According to r2SCAN on HSE06 geometries, a vacancy of Ga next to a vacancy of N in wurtzite GaN (space group P63mc) (charge +2, spin 1, about Cs symmetry, nucleus: Ga with 4 N at 1.93 to 1.95 Å, 1.93 Å from the atom with the most spin, mean of 2 alike) has an e²qQ/h for ⁶⁹Ga of 11.4 MHz and an integrated spin magnetization in the atom's Voronoi volume of -0.007 electrons.